Task: estimate the r²SCAN+rVV10, without spin-orbit coupling, averaged at 300 K result for Ba2PrInSe5 (Cmc21).
Answer: mean hole effective mass m_h* 0.89 m_0

Q: What does DFT-r2SCAN give for CaAlSiH (P3m1)?
A: The volume per atom is 17.4 A^3/atom.

Task: estimate the a calculation of effective masses (r²SCAN on HSE06's structure, without spin-orbit coupling) result for NbSiO4 (I41/amd) (remark: or more).
Answer: minimum VB1–VB2 splitting over states near the VBM 3.00 eV and vertical energy spacing from the valence band edge to the next band below 3.00 eV

Task: estimate the DFT-HSE06 result for delafossite LuAgO2 (R-3m).
Answer: calculated direct band gap 4.34 eV

Q: What does DFT-HSE06 give for monoclinic Sc2SnTe4 (C2/m)?
A: The calculated direct band gap is 0.98 eV.

Q: What does r²SCAN+rVV10 give for Hf2GaC (P63/mmc)?
A: The volume per atom is 16.1 A^3/atom.

Q: What does DFT-r2SCAN give for the (001) surface of Zr3AlN (Cmcm)?
A: The γ_surf is 1.98 J m⁻².

Task: estimate the derived from AMSET without the carriers' screening of phonons (r²SCAN's bands fitted to HSE06's, with spin-orbit coupling), and from the phonons' Boltzmann equation (r²SCAN) result for MgHgSi2P4 (I-4).
Answer: dimensionless figure of merit at 900 K, optimized over hole concentration, with the phonon thermal conductivity scaled from 300 K 0.95

Task: estimate the DFT-r2SCAN result for TiV2Cr (Immm).
Answer: magnetization M 0.00 μ_B/atom

Task: estimate the DFT-r2SCAN result for orthorhombic Rh7Ge (Cmmm).
Answer: rigidity modulus 107 GPa and Young's modulus E 284 GPa

Q: What does DFT-r2SCAN give for weberite-type Y3TaO7 (C222_1) (remark: without LO-TO splitting)?
A: The highest-frequency Γ mode without LO–TO splitting is 893 cm⁻¹.

Task: estimate the DFT-r2SCAN result for trigonal In2TeO6 (P321).
Answer: phonon thermal conductivity κ_ph in the direction where it is highest, from the Boltzmann equation with r2SCAN at 300 K 8.53 W/(m·K) and increase in κ_L from natural abundance to isotopically pure at 300 K in r2SCAN 0.73 %

Q: What does DFT-r2SCAN give for hexagonal NaAuTe (P6_3/mmc) (remark: only rough, in a semimetal)?
A: The intermediate-to-maximum principal plasma frequency ratio is 1.

Q: What does r²SCANh give for triclinic Ba4Ti11O26 (P1)?
A: The ΔE_f is -3.40 eV per atom.

Q: What does DFT-r2SCAN give for LiScSi2O6 (C2/c)?
A: The bulk modulus K is 112 GPa.
In the lab, it shows a bulk modulus of 111 GPa (clinopyroxene HT-C2/c).

Q: What does DFT-r2SCAN give for tetragonal Zn2TiO4 (P4_322)?
A: The calculated E_g is 2.80 eV.
Measurements on Zn2TiO4 (cubic inverse spinel, Fd-3m) find an optical gap of 3.56 eV (direct Tauc plot, phase assigned within multiphase powder, diffuse reflectance Tauc plot).

Task: estimate the DFT-r2SCAN result for the (1 0 0) surface of cubic CaCu3Ti4O12 (Im-3) (remark: may be polar).
Answer: γ_surf 1.26 J m⁻²

Task: estimate the r²SCAN+DMFT at 600 K result for perovskite SrCrO3.
Answer: relative change in resistivity for a tenfold reduction in the assumed scattering rate 21 % and κ_e(600 K) from paramagnetic DMFT 3.8 W/(m·K)

Q: What does DFT-r2SCAN give for monoclinic ZnSnO2 (C2/m)?
A: The ρ is 5.87 g/cm^3, the formation energy with respect to competing phases is 128 meV atom⁻¹ and the cohesive energy is 3.99 eV per atom.

Task: estimate the DFT-r2SCAN result for Sr6Mg23 (Fm-3m).
Answer: proportion of the positive part of the thermal expansion coefficient α at 300 K cancelled by phonons with Grüneisen parameter γ < 0, from the r2SCAN functional 0.00 %, r2SCAN full-QHA average linear CTE at 300 K 22.0 ppm/K and r2SCAN-estimated thermal pressure coefficient αK_T at high temperature 1.80 MPa/K

Q: What does DFT-r2SCAN give for Y4S5 (I4/m) (wavelength: 633, thickness: 10)?
A: The red–green coordinate a* is 46, the yellowness (b*) is 2, the metric chroma (C*) is 46, the solar absorption efficiency of a flat surface is 52 %, the daylight transmittance at a film thickness of 10 nm is 89 % and the hyperbolic window width ΔE is 0.00 eV.

Task: estimate the DFT-r2SCAN result for cubic Y4PtIn (F-43m).
Answer: spin polarization of the current (negative for minority spin) 0.00 %, smallest unscreened plasma frequency for any polarisation direction 1.46 eV, maximum plasma frequency over all directions 1.46 eV, ρλ product 39.6 10⁻¹⁶ Ω m², minimum ρλ over the transport axes 39.6 10⁻¹⁶ Ω m² and worst-axis ρλ product 39.6 10⁻¹⁶ Ω m²

Q: What does TASK give for HgAl2S4 (I-4)?
A: The excess of the minimum direct energy gap over E_g (DFT, TASK functional) is 0.10 eV.

Task: estimate the HSEsol result for tetragonal CuMg2GaSe4 (I-42m).
Answer: calculated E_g 2.21 eV

Task: estimate the DFT-r2SCAN result for orthorhombic Li3Cd2In3 (Immm).
Answer: bulk modulus K 40 GPa

Task: estimate the RPBE result for tetragonal BaPd4Ag8 (I4/mmm).
Answer: DFT-RPBE adsorption energy E_ads of H -0.27 eV

Q: What does r²SCAN+rVV10 give for tetragonal ordered Ba0.5Ca0.5Cl2 (I4_1/a)?
A: The magnetization M is 0.00 μ_B/atom.

Q: What does r²SCANh give for orthorhombic BaTiO3?
A: The calculated E_g is 3.55 eV.
Experiment gives BaTiO3 (P4mm) a band gap of 3.3 eV (n-type).

Task: estimate the Meep, on r²SCAN+U with the gap of HSE06 result for MgMo2O4 (Fd-3m).
Answer: wire grid polarizer contrast ratio at 365 nm 3.3 dB and wire grid polarizer transmission (365 nm) 90 %

Task: estimate the strained cells' levels (r²SCAN, without spin-orbit coupling) result for Li2HgSnTe4 (I-42m).
Answer: hole deformation potential Ξ_h 1.2 eV

Q: What does DFT-r2SCAN give for rhombohedral LiNbF6 (R-3)?
A: The volume per atom is 13.3 A^3/atom.

Q: What does AMSET without the carriers' screening of phonons (r²SCAN's bands fitted to HSE06's, with spin-orbit coupling) give for orthorhombic MgHg2Se3 (Imm2)?
A: The μ_h (AMSET, 600 K) is 8 cm²/(V s), the maximum p-type power factor at 600 K from AMSET is 9.3 μW/(cm K²), the AMSET-predicted Seebeck coefficient α at n_h = 10¹⁹ cm⁻³ and T = 600 K is 424 μV/K, the peak p-type ZT at 600 K with an assumed lattice thermal conductivity is 0.37, the hole drift mobility along the second-best axis at T = 600 K from AMSET is 6 cm²/(V s) and the hole POP scattering rate at 600 K (undoped crystal) is 275.5 per ps.